{"compound": "amorphous In-Ga-O with In:Ga = 3:1", "system": "In atom (bonded to 5 O; to 6 O without the defect; 3.63 Å from the defect) at interstitial H (charge -1; as H on metal; nearest metals In at 1.8 Å, In at 2.0 Å, Ga at 3.3 Å, Ga at 3.4 Å and Ga at 3.5 Å)", "method": "r²SCAN", "remark": "such values missed their lab check, which had only other elements; a learned potential made the glass; usually not the lowest form at this charge; includes a lasting rearrangement of the glass", "¹¹⁵In quadrupolar coupling constant C_Q [MHz]": -265, "asymmetry parameter η of the electric field gradient tensor": 0.79}
{"compound": "Si₂₇C₁₈O₄₅H₅₄ model of porous organosilicate glass (SiCOH) with two methyls for every three silicon atoms", "system": "reaction Si-O + HBr → Si-Br + H-O of one molecule with one Si-O bond, typical-bond average, N = 3", "method": "PBE0-D3(BJ) on r2SCAN+rVV10 geometries", "remark": "barely checked against measurements; the glass is a bond-switching model; probably about 0.2 eV too low, to judge by coupled cluster on molecules", "ΔE‡ (relative to the separated gas molecule and glass) [eV]": 1.16, "barrier height from the molecule's lowest-energy configuration adjacent to the bond [eV]": 1.54}
{"compound": "Ni-Al compound NiAl", "space_group": "Pm3̄m", "system": "(110)[11̄1] shear loading, all other σ_ij = 0", "method": "r²SCAN", "relative change in shear-plane spacing at 1.4% shear strain [%]": 0.0, "relative change in shear-plane spacing at 3.5% shear strain [%]": 0.2, "relative change in shear-plane spacing at 7% shear strain [%]": 0.5, "relative change in shear-plane spacing at 10.5% shear strain [%]": 0.9, "relative change in shear-plane spacing at 14% shear strain [%]": 1.4, "relative change in shear-plane spacing at 17.5% shear strain [%]": 1.9}
{"compound": "an O vacancy near the interface of amorphous HfO2 on amorphous SiO2", "system": "1.2 Å into the amorphous HfO2 from interface 1", "method": "HISS", "remark": "one site in one model; shallow levels aren't counted; a nearby site is lower; a lower state of another sort isn't counted; a lower structure may be missing", "energetically favored charge state with the Fermi level at the top of the valence band of amorphous HfO₂ [e]": 2, "stable charge state with the Fermi level at the conduction band minimum of a-HfO₂ [e]": 0.00}
{"compound": "gaseous ZnCl(OAc)", "system": "name: (acetato)chlorozinc", "method": "ωB97X-D3(BJ)", "ZPE [eV]": 1.438}
{"compound": "clean Au(111) single-crystal surface", "system": "ordered monolayer of the phosphonic acid C12H27O3P (R-PO(OH)2 → RPO3* + H2, R = dodecyl), molecular coverage 4.58 nm⁻², 1 per periodic cell", "method": "rev-vdW-DF2", "remark": "not checked against measurements; without the herringbone reconstruction", "energy of reaction per attached molecule starting from the unfunctionalised substrate and the gas (negative if downhill) [eV]": 0.35, "ΔE_rxn per unit area (vs uncoated surface + gas, negative if exothermic) [eV/nm²]": 1.6, "Φ_bare [eV]": 5.44}
{"compound": "free-standing (001) slab of polar orthorhombic (Pca21) Hf₀.₅Zr₀.₅O₂ with 5 cation layers", "system": "polarization axis c, Hf/Zr/Hf/Zr plane sequence, bare slab, positive and negative faces refer to the as-cut polarization", "method": "HSE06 on r2SCAN+rVV10 geometries", "remark": "not checked against measurements; the film left that phase as it relaxed, and what it became depends on the search", "slab energy in excess of the bulk crystal divided by the total area of both surfaces [J/m^2]": 1.427, "ΔE_tot w.r.t. the bulk P21/c phase [meV per cation]": 538.1, "vacuum level difference between the polar faces (positive minus negative) [eV]": 0.04}
{"compound": "amorphous InGaZnO4 of low density (4.75 g/cm³)", "system": "O atom (bonded to 1 Ga and 2 Zn; 3.97 Å from the defect) at interstitial H (charge -1; as a hydroxyl; nearest metals Ga at 2.4 Å, Zn at 2.7 Å, In at 2.7 Å, In at 2.9 Å and Ga at 2.9 Å)", "method": "HSE06 on r2SCAN geometries", "remark": "such values missed their lab check; a learned potential made the glass; it may ionize in a larger cell; metals trap two of the electrons, and in HSE06 such forms are almost never as stable as charge +1", "¹⁷O quadrupolar coupling constant C_Q [MHz]": 5.53}
{"compound": "inward N diffusion step at the Al₃Sc(111) surface terminated by Al and Sc", "system": "adsorbed nitrogen at 4.6 atoms per nm² (4 per cell), only the most loosely bound atom below the surface, moving from its most favorable site at most 2.15 Å deep to the most favorable one between 2.15 and 4.3 Å deep", "method": "rev-vdW-DF2", "remark": "not checked against measurements", "overall classical barrier height (ZPE excluded) [eV]": 1.41, "zero-point energy correction to the barrier [eV]": -0.03, "preexponential factor A at 300 °C [s⁻¹]": 9.5e+12}
{"compound": "the reaction MoH2Cp2* → MoHCp2* + H* on Mo(110) precovered with 4.6 NH per nm²", "system": "1.75 nm² cell", "method": "RPBE//rev-vdW-DF2", "forward activation barrier from the adsorbed reactant [eV]": 0.31, "TS energy vs. gas-phase reactant [eV]": -1.23}
{"compound": "hydrogenated a-Si containing 10 atomic percent hydrogen (represented by H₁₂Si₁₀₈)", "system": "reaction Si-Si + H2O → Si-OH + H-Si of one molecule with one Si-Si bond, bond with min. E_TS among those tested", "method": "r2SCAN+rVV10", "remark": "barely checked against measurements; a learned potential made the glass; probably about 0.2 eV too low, to judge by coupled cluster on molecules", "barrier height from the molecule's lowest-energy configuration adjacent to the bond [eV]": 1.11}
{"compound": "beta-Si₃N₄", "system": "(Al_Si + C_Si) complex, charge 0, C1 symmetry, local vibrational mode: the 2nd highest of 3", "method": "r²SCAN", "fractional contribution of the defect's carbon atom to the kinetic energy of the mode": 0.58, "fractional contribution to the kinetic energy of the mode from one nitrogen atom located 1.39 Å from the defect carbon": 0.16, "fractional contribution to the kinetic energy of the mode from one nitrogen atom located 1.41 Å from the defect carbon": 0.07, "fractional contribution to the kinetic energy of the mode from one nitrogen atom located 1.36 Å from the defect carbon": 0.05, "angle of the mode eigenvector to the crystallographic c axis at the defect's carbon atom [deg]": 49}
{"compound": "Ge–H bond cleavage in the germanium cluster model GeH(GeH₃)₂-H by OH⁻ in aqueous solution", "system": "with 4 extra water molecules treated explicitly, 1 mol L⁻¹ etchant, direct pathway involving no adduct", "method": "LC-ωPBE-D3(BJ)/SMD//B3LYP-D4", "remark": "this method missed its lab check; ωB97M-V's barriers for Ge and SiGe are far above those from measured etch rates", "Gibbs free energy of activation ΔG‡ at 25 °C for the greatest climb from the reactants or any previously reached minimum [kJ mol⁻¹]": 123.8, "common logarithm of the transition-state theory (TST) rate per bond per second in 1 molar etchant at 25 °C": -8.9}
{"compound": "oxidative attack of H₂O₂ on the Ga–As bond of the Ga(OH)₂(H₂O)–AsH₂ cluster model of GaAs in water", "system": "explicit solvation by 2 extra H2O, etchant conc. 1 M, nonconcerted oxidation, alternate mechanism to the lowest found", "method": "LC-ωPBE-D3(BJ)/SMD//B3LYP-D4", "remark": "this method missed its lab check; the metal has fewer neighbors than in many solids, so may react far more easily than its film; the metal may hold too few waters; ωB97M-V's barriers on metals are below measured ones", "Gibbs free energy of activation ΔG‡ at 25 °C for the greatest climb from the reactants or any previously reached minimum [kJ mol⁻¹]": 127.9}
{"compound": "OH-terminated amorphous HfO₂ (6.7 OH nm⁻²)", "system": "reaction HfCl4 → HfCl3* + Cl* at a full inhibitor layer of ethanol (bound by EtOH + OH* → C2H5O* + H2O; 5.9 per nm²), less one molecule per cell,, 1.19 nm² periodic slab, gas held at 10 Pa", "method": "transition-state theory on optB88-vdW//r2SCAN+rVV10", "remark": "not checked against measurements; one patch of a glass that a learned potential made; the product can fall back, so it assumes a further step that takes 1 s; the top may be a constrained point on the way into the layer; with estimated vibrations", "log10 of the net rate per site in s⁻¹ at 150 °C, ignoring competing reactions": -5.8, "log10 of the net rate per site in s⁻¹ at 250 °C, ignoring competing reactions": -7.3, "log10 of the net rate per site in s⁻¹ at 350 °C, ignoring competing reactions": -8.2}
{"compound": "CH₂CHCCH₂O* → CHCHCCH₂O* + H* on Ru(101̄5)", "method": "rev-vdW-DF2", "remark": "this method missed its lab check", "forward activation barrier from the adsorbed reactant [eV]": 0.24}